First-principles data

InBi3Se6 (space group R-3m, No. 166), R-3m order with 17% unlike pairs | optPBE-vdW | mean electron effective mass 0.16 m_e
ST12 Ge, +3% biaxial strain in the (100) plane, other dimensions held | DFT (PBEsol) | onset of strong absorption (10 per μm) 0.942 eV | reflectance at 589 nm 64.83 % | refractive index at 589 nm 5.288 | extinction coefficient at 589 nm 4.539 | refractive index at 193 nm 0.748 | extinction coefficient at 193 nm 2.400; vs lab value: unstrained Ge (diamond, Fd-3m): refractive index 4 (298 K)
Ga2Y2ScN5 (space group Imm2, No. 44) | PET-OMAD-S (machine-learned potential) | lowest optical phonon at the zone centre (negative if imaginary) 53.64 cm⁻¹
CrFCl2 (space group Immm, No. 71), +2% biaxial strain in the (001) plane, other dimensions held | SCAN (remark: doubtful) | mean electron effective mass 1.24 m_e
MnTl2F4 (space group I4/mmm, No. 139) | PBEsol+DMFT | largest lasting moment of a d shell in the paramagnet 4.901 μB | largest instantaneous moment of a d shell 4.910 μB
α-quartz GeO2 (space group P3121, No. 152), +1.5% uniaxial strain along [1-100], other dimensions held | ωB97X | calculated smallest direct gap 10.60 eV; vs lab value: unstrained GeO2 (hexagonal, quartz type, P3121): band gap 6.6 eV
AgNiNb6 (space group Pm-3, No. 200) | SevenNet-l3i5 (machine-learned potential) | lowest optical phonon at the zone centre (negative if imaginary) 88.02 cm⁻¹
In5Sb3As2 (space group C2) | PET-OMat-S (machine-learned potential) | formation energy -0.15 eV/atom
MoLiNaO4 (space group I-4, No. 82) | hybrid DFT (HSE06) | formation energy -2.12 eV/atom
Ge5C7 (space group Cm, No. 8), -3.6% biaxial strain in the (001) plane, other dimensions held | rSCAN | density of states within about 0.4 eV of the Fermi level 0.173 states/eV per atom
GaHg2NaS4 (space group I-42m, No. 121) | DFT (r2SCAN) | volume 24.5 Å³/atom
Co2IrW2Si4 (space group P3m1, No. 156) | SCAN | density of states within about 0.2 eV of the Fermi level 0.588 states/eV per atom
LaIr2In2 (space group I4/mmm) | DFT (PBEsol) | formation energy -0.23 eV/atom
Na2Cs3Cl3IBr (space group I-4m2, No. 119) | PET-MAD-S 1.6 (machine-learned potential) (remark: without LO-TO splitting) | highest zone-center phonon frequency 265 cm-1
HgCd2Mg2Te5 (space group Cm, No. 8), +2% biaxial strain in the (001) plane | DFT (PBEsol) | mean electron effective mass 0.09 m_e
Al5Co2 (space group P63/mmc, No. 194), +1.6% biaxial strain in the (11-20) plane, other dimensions held | DFT (PBEsol) | density of states within about 0.4 eV of the Fermi level 0.295 states/eV per atom | energy relative to the unstrained cell 6.702 meV/atom | mean in-plane stress, positive in tension 4.838 GPa